First-principles data

Within HISS, the (001) face of cubic YGaF6 (Fm-3m) (12.2 Å film) is found to have a computed smallest direct gap of 8.449 eV.

Within HISS, the (110) face of tetragonal In2GeTe (I-42d) (6.8 Å film) is found to have a computed smallest direct gap of 1.189 eV.